How well do first-principles methods describe KYO2 (R-3m)?

### Lattice constant c
| source | value | notes |
|---|---|---|
| DFT (PBEsol) | 18.46 Å | calculated |
| DFT (PBE) | 18.77 Å | calculated |
| measured | 18.6 Å | α-NaFeO2 type |

### Lattice constant a
| source | value | notes |
|---|---|---|
| DFT (PBE) | 3.479 Å | calculated |
| DFT (PBEsol) | 3.437 Å | calculated |
| measured | 3.47 Å | α-NaFeO2 type |